DFT results

According to DFT-r2SCAN, rock-salt NbC (Fm-3m) (+2.25% uniaxial strain along [111], other dimensions held) has a lowest zone-center optical phonon frequency (negative if imaginary) of 482.4 cm⁻¹.
According to rVV10, 3R-gallium monoselenide (under +3% shear between [11-20] and [1-100]) has a lowest zone-center optical phonon frequency (negative if imaginary) of 54.25 cm⁻¹.
At the r2SCAN+SOC level, HfRu2Si (#225) shows a calculated bandgap of 0.3 eV.
According to DFT-PBEsol, Sc3Pt2 (#164) has a volume of 20 Å³ per atom.
At the mBEEF level, La2CoNiO6 (R-3) shows a largest local spin magnetic moment μ_spin of 1.493 Bohr magnetons.
At the DFT-HSE06 level, Hg3Zn4Se7 (#146) shows a lowest zone-center optical phonon frequency (negative if imaginary) of 33.55 cm⁻¹.
According to LDA (VWN), Zr2RuRh (Fm-3m) has a DOS within ~0.2 eV of EF of 0.780 states/eV per atom and an average electron speed at the Fermi level of 4.018 10⁵ m/s.
At the HISS+SOC level, InSnSb (#216) shows a DOS within ~0.2 eV of EF of 0.550 states/eV per atom and an average electron speed at the Fermi level of 10.64 10⁵ m/s.